Computed values

DFT-r2SCAN run on orthorhombic RhAsS in Pmn21 finished: enthalpy of formation = -0.71 eV per atom
r2SCAN+U run on FeInF5 in Immm finished: V/N = 15.1 Å³/atom
DFT-r2SCAN run on zeolite SSZ-24 (silicon dioxide) in P6/mcc finished: number of electrons in occupied 3p states per Si atom = 0.9, normalized first moment of the occupied Si 3p projected density of states about the VBM = -4.72 eV, number of electrons in occupied 2p states per O atom = 5.2, normalized first moment of the occupied O 2p projected density of states about the VBM = -2.84 eV
r2SCAN+SOC run on orthorhombic RbLiThTe3 in Cmcm finished: valence-band spin splitting = 0.00 meV, VB spin-splitting coefficient α = 0.00 eV Å, conduction-band spin splitting = 0.00 meV, coefficient α of the linear-in-k spin splitting in the conduction band = 0.00 eV Å